DFT results

| crystal | system | functional | remark | result |
|---|---|---|---|---|
| an O vacancy near the interface of HfSiO4 on Si(001) | 7.1 Å into the amorphous HfSiO4 from interface 1, the upper (001) face of Si against HfSiO4, at a site bonded to 2 Hf + 1 Si | r2SCAN | one site in one model; one charge is only metastable; a nearby site is lower; a lower state of another sort isn't counted; not converged with the cell's size; a lower structure may be missing; the same calculation in HSE06 missed its lab check | +2/+1 trap level above the silicon valence band edge 1.56 eV |
| Si vacancy near the SiO2/Si(001) interface (model 3) | site with 4 bonded Si neighbours, 4.9 Å into Si from interface 1 | r2SCAN | one site in one model; a nearby site is lower; a lower state of another sort isn't counted; a broken-symmetry spin state; the same calculation in HSE06 missed its lab check | 0/-1 trap level above the silicon valence band edge 0.68 eV |